{"formula": "Ge3Si13", "sg": "P1", "case": "(013) surface", "xc": "DFT-r2SCAN", "remark": "may be polar", "surface energy per unit area [J/m2]": 1.6}
{"formula": "Hf2Ta3Ge4 (hafnium tantalum germanide)", "sg": "P21/c", "xc": "DFT-r2SCAN", "enthalpy of formation [eV atom⁻¹]": -0.6}